DFT results

Task: estimate the HSE06 ΔSCF on r2SCAN+rVV10 geometries result for a Xe atom (no bond to the surface) of reacted XeF2 (split into Xe (with no bond to the surface) and 2 × F (on Si)) on Cl/Si(100)-(2×1) (1 ML, one Cl per dimer atom) (surface concentration Γ = 0.85 nm⁻²) (remark: not checked against measurements; other products may be lower).
Answer: core-level Xe 3d5/2 binding-energy shift (relative to Xe bonded to 2 F in gaseous XeF2) -4.35 eV

Task: estimate the r2SCAN ΔSCF on r2SCAN+rVV10 geometries result for a Xe atom (no bond to the surface) of reacted XeF2 (split into Xe (with no bond to the surface) and 2 × F (on Zr)) on hydroxylated monoclinic ZrO2(-111), with 4.5 bridging OH per nm² (coverage 0.75 per nm²) (remark: not checked against measurements; other products may be lower).
Answer: core-level Xe 3d5/2 binding-energy shift (relative to Xe bonded to 2 F in gaseous XeF2) -4.50 eV, initial-state part of the Xe 3d5/2 shift (relative to Xe bonded to 2 F in gaseous XeF2) -3.64 eV and final-state (screening) part of the Xe 3d5/2 shift (relative to Xe bonded to 2 F in gaseous XeF2) -0.86 eV

Task: estimate the r2SCAN ΔSCF on r2SCAN+rVV10 geometries result for a Xe atom (no bond to the surface) of reacted XeF2 (split into Xe (with no bond to the surface), F (on Si) and CH3F (with CH3 from the slab, with no bond to the surface)) on (101) face of alpha-cristobalite SiO2 with 2.4 O-bound trimethylsilyl groups and 2.4 OH groups per square nanometre (surface concentration Γ = 0.61 nm⁻²) (remark: not checked against measurements; one of several forms of this termination; other products may be lower).
Answer: core-level Xe 3d5/2 binding-energy shift (relative to Xe bonded to 2 F in gaseous XeF2) -4.41 eV, initial-state part of the Xe 3d5/2 shift (relative to Xe bonded to 2 F in gaseous XeF2) -3.47 eV and final-state (screening) part of the Xe 3d5/2 shift (relative to Xe bonded to 2 F in gaseous XeF2) -0.94 eV

Q: What does HSE06 ΔSCF on r2SCAN+rVV10 geometries give for a Xe atom (no bond to the surface) of reacted XeF2 (split into Xe (with no bond to the surface) and 2 × F (on Al)) on amorphous Al2O3 surface with F at an areal density of 7.2 atoms/nm² (surface concentration Γ = 0.90 nm⁻²) (remark: not checked against measurements; one small patch, and a learned potential made the glass; the surface is metastable, as it has a lower form; other products may be lower)?
A: The core-level Xe 3d5/2 binding-energy shift (relative to Xe bonded to 2 F in gaseous XeF2) is -3.96 eV.

Task: estimate the r2SCAN ΔSCF on r2SCAN+rVV10 geometries result for a Xe atom (bonded to Hf of the surface) of reacted XeF2 (split into Xe (on Hf) and 2 × F (on Hf)) on surface-hydroxylated m-HfO2(-111) (2.3 OH_t and 2.3 OH_br per nm²) (surface concentration Γ = 0.76 nm⁻²) (remark: not checked against measurements; other products may be lower).
Answer: core-level Xe 3d5/2 binding-energy shift (relative to Xe bonded to 2 F in gaseous XeF2) -3.93 eV, initial-state part of the Xe 3d5/2 shift (relative to Xe bonded to 2 F in gaseous XeF2) -2.82 eV and final-state (screening) part of the Xe 3d5/2 shift (relative to Xe bonded to 2 F in gaseous XeF2) -1.11 eV

Q: What does r2SCAN ΔSCF on r2SCAN+rVV10 geometries give for a Xe atom (no bond to the surface) of reacted XeF2 (split into Xe (with no bond to the surface), F (on Si) and F (on Ge)) on H-terminated Si0.5Ge0.5(100)-(2×1) (one H per dimer atom) (surface concentration Γ = 0.82 nm⁻²) (remark: not checked against measurements; one random arrangement of the alloy; other products may be lower)?
A: The core-level Xe 3d5/2 binding-energy shift (relative to Xe bonded to 2 F in gaseous XeF2) is -4.56 eV, the initial-state part of the Xe 3d5/2 shift (relative to Xe bonded to 2 F in gaseous XeF2) is -3.34 eV and the final-state (screening) part of the Xe 3d5/2 shift (relative to Xe bonded to 2 F in gaseous XeF2) is -1.22 eV.